Computed values

When InGaZnO4 (R3m) with W on 6.25% of the Zn sites (7.7×10²⁰ cm⁻³) (crystal with Ga and Zn in separate layers, periodic array of neutral dopants, at the undoped r2SCAN lattice, site symmetry 3m, no spin-orbit coupling) is calculated with LAK on r²SCAN geometries (remark: not checked against measurements), the projection of the CBM state onto W is 0.6 % and the E_c(minority spin) − E_c(majority spin) is 0.021 eV.